Computed values

Crystal & Symmetry & Case & Method & Remark & Result \\
\hline
monoclinic HfO2 & P21/c & C on O's site next to In on Hf's site, charge 0, spin 1/2, on the O site with 3 Hf at a mean 2.08 Å, about C1 symmetry, nucleus: O with 3 Hf at 2.05 to 2.10 Å, 2.82 Å from the atom with the most spin & HSE06 hybrid DFT & - & ¹⁷O isotropic hyperfine coupling constant -8.72 MHz; axial component of the ¹⁷O hyperfine tensor, (A∥ − A$_{iso}$)/2 -3.52 MHz; ¹⁷O quadrupolar coupling constant C$_Q$ -0.87 MHz; asymmetry parameter η 0.88; net spin within the atom's Voronoi cell 0.022 electrons; N$_s$↑ − N$_s$↓ in the atom's PAW sphere 0.001 electrons \\
TMS-functionalized amorphous SiO$_2$ with 2.1 O-TMS groups/nm² and 2.1 OH groups/nm² & - & etch step (*O)3Si(OSi(CH3)3) + HF(g) + NH3(g) → (*O)2SiF(OSi(CH3)3) + *OH + NH3(g) (HF breaking the Si-O back bond, with NH3 as the proton's relay), reaction site: Si, initial bonds to O: 1.59, 1.61, 1.65 and 1.65 Å, bond broken: 1.61 Å, cell area: 1.45 nm² & RPBE//r2SCAN+rVV10 & r2SCAN+rVV10 missed its lab check on barriers; a better way to the gas may need less; one patch of a glass that a learned potential made; one site of one small amorphous model & overall barrier height (greatest energy of any state above any preceding one, desorption steps included) 1.02 eV \\
aqueous cleavage of the In-O bond of In(OH)2(H2O)-OSn(OH)3 (a cluster model of an oxide of In, Ga, Zn or Sn, such as IGZO or ITO) by HF with H3O⁺ & - & 3 more waters included explicitly, 1 mol dm⁻³ etchant with its components already associated, metal first takes up the new ligand & r2SCAN-D4/SMD//B3LYP-D4 & this method missed its lab check; the change with temperature is unreliable; the metal has fewer neighbors than in many solids, so may react far more easily than its film; the metal may hold too few waters; ωB97M-V's barriers on metals are below measured ones; forms with a further bridge, which can be much lower, were left out & base-10 logarithm of the per-bond Eyring rate in s⁻¹ at 80 °C and a pre-associated etchant concentration of 1 mol L⁻¹ 6.2 \\
clean (2 × 1) Si(001) surface & - & band of the twist of BH2 bonded to Si and Sn (mixed with the bend of SiH bonded to B, two Si and Sn; one mode per cell) at the reacting site after the step BH3(g) → BH2* + H* (at the two atoms of one dimer (bare Si and bare Sn)), 2.4 nm² surface cell & DFT (PBEsol) & not checked against measurements; the product may have lower forms; rough, from few k-points & sum of the two in-plane components of the infrared intensity per cell 1.9 km/mol \\
chlorinated α-Al$_2$O$_3$(0001) surface with 5.1 terminal Cl/nm² and 5.1 bridging OH/nm² & - & etch step *AlCl + *OH + HF(g) → *AlCl-F + H2O(g) (HF turning OH into H2O), cell area 1.37 nm² & RPBE//r2SCAN+rVV10 & not checked against measurements & reactant adsorption energy (negative if bound) -0.05 eV; E(separated products) − E(separated reactants) -0.34 eV \\
C2 dissociation (C2* → 2 C*) on the mixed Si/Ti termination of Ti$_5$Si$_3$(0001) & - & - & rev-vdW-DF2 & this method missed its lab check; the program warned about an electronic state; an adsorbed atom has sunk below the surface & activation barrier relative to the adsorbed reactant 0.37 eV \\
SiH$_3$N(CH$_3$)$_2$* → SiH$_2$N(CH$_3$)$_2$* + H* on Co/Si-terminated CoSi(100) with 3.4 preadsorbed CO per nm² & - & supercell area of 1.17 nm² & optB88-vdW//rev-vdW-DF2 & the same calculation in rev-vdW-DF2 missed its lab check on clean surfaces' barriers; an adsorbed state may be short-lived; it may split as it lands & activation barrier relative to the adsorbed reactant 0.14 eV \\
bare RuAl(110) & - & ordered monolayer of the carboxylic acid C11H5F17O2 (R-COOH → RCOO* + ½ H2, R = 1H,1H,2H,2H-perfluorodecyl), 3.19 molecules per nm², 2 per cell & rev-vdW-DF2 & this kind of calculation missed its lab check; r2SCAN+rVV10's magnetism here may be an artefact & adlayer thickness from the outermost atom of the uncoated surface to that of the adsorbates, disregarding hydrogen 14.7 angstrom \\
fluorinated wurtzite ZnO(10-10), with 11.9 F per nm² & - & C atom (bonded to 3 H and C; one of 2 alike) of intact adsorbed iPrOH, coverage 0.75 per nm² & r2SCAN on r2SCAN+rVV10 geometries & the surface is metastable, as it has a lower form; a bond of the surface opens & initial-state Bader charge of C (no core hole) 0.04 e; final-state Bader charge of C, including the core-hole charge -1.12 e; screening electrons gained by the adsorbate with the core hole (Bader count, which overstates charge transfer) 0.08; range of initial-state C 1s core-level shifts among like atoms (max − min) 0.27 eV \\
gallium nitride & - & $\mathrm{Fe_{Ga}}$-$\mathrm{V_{Ga}}$ associate, spin state with total moment 5 μB for defect charge -1 and 6 μB for defect charge -2 & HISS & may be a broken-symmetry spin state; the spin is unsure; such values missed their lab check & emission linewidth at 0 K for electron capture by the -1 charge state 0.42 eV; emission FWHM at 0 K for hole capture in charge state -2 0.41 eV \\
amorphous In-Zn mixed oxide with a molar In-to-Zn ratio of 1:2 & - & O atom (bonded to 2 In and 2 Zn; 2.72 Å from the defect) at interstitial H (charge -1; as H on metal; nearest metals In at 1.9 Å, Zn at 2.0 Å, In at 2.2 Å, In at 3.2 Å and In at 3.2 Å) & r2SCAN meta-GGA & such values missed their lab check; a learned potential made the glass; usually not the lowest form at this charge & C_Q (e²qQ/h) of ¹⁷O 2.80 MHz; electric field gradient asymmetry parameter 0.69 \\
cubic yttria & #206 & $\mathrm{V_{Y}}$, 6-fold O-coordinated Y site, mean distance 2.28 Å, total magnetic moment 2 μB for q = +1 and 1 μB for q = 0 & HISS & the carrier changes its orbital on the way; the host also self-traps holes; such barriers missed their lab check, and real ones can be far lower & Marcus activation energy for hole capture by the defect in charge state 0 0.00 eV \\
model of the nitrided Ge(001)–GeO$_2$ interface & - & Ge atom (bonded to 1 F at 1.75 Å and 3 Ge at 2.40 to 2.44 Å; bonded to the added F; 1.1 Å into the Ge from the interface) at a Ge dangling bond (backed by three Ge) with added F (charge 0; 0.7 Å into the Ge from the interface) in a stack & PBEsol ΔSCF on HSE06 geometries & atoms' shifts narrowly missed their lab check; one small model of the interface & ΔBE (Ge 2p, same atom, with defect minus without) 0.58 eV; initial-state Ge 2p binding energy shift relative to the same atom in the defect-free structure 0.38 eV; final-state term of ΔE$_B$(Ge 2p) relative to the same atom in the defect-free model 0.20 eV \\
zinc telluride & - & $\mathrm{Sb_{Zn}}$, lowest formation energy configuration for each q & DD-r2SCAN & not checked against measurements & lowest eigenvalue of the elastic dipole tensor in charge state 0 (positive for lattice expansion) 5.2 eV; median of the three elastic dipole tensor eigenvalues for the defect with charge 0 (positive when the crystal tends to expand) 8.8 eV; elastic dipole tensor, max. principal value (q = 0, > 0 for expansion) 8.8 eV \\
TaCl$_5$ adsorbed on the clean p(2×2) Si$_{0.5}$Ge$_{0.5}$(100) surface with buckled dimers & - & 0.82 intact molecules per nm² & HSE06-D3//r2SCAN+rVV10 & the same calculation in r2SCAN+rVV10 missed its lab check; partly dissociated, with a bond stretched by over 18%; one random arrangement of the alloy & energy of adsorption, negative when adsorption is favorable -2.30 eV \\
amorphous Ga-Zn mixed oxide with a molar Ga-to-Zn ratio of 1:2 & - & O atom (bonded to 2 Ga and 1 Zn; to 2 Ga and 2 Zn without the defect; 2.97 Å from the defect) at interstitial H (charge -1; as a hydroxyl; nearest metals Zn at 2.5 Å, Zn at 2.6 Å, Ga at 2.7 Å, Zn at 2.7 Å and Ga at 2.7 Å) & r2SCAN meta-GGA & not checked against measurements; a learned potential made the glass; metals trap two of the electrons, and in HSE06 such forms are almost never as stable as charge +1; includes a lasting rearrangement of the glass; without the cell's charged background, about 0.2 eV higher per unit of positive charge; with the core hole its sign may differ & O 1s BE shift (initial state only) vs. mean O BE of the defect-free film 0.26 eV; initial-state O 1s core-level binding energy shift relative to the same atom in the defect-free structure -0.07 eV \\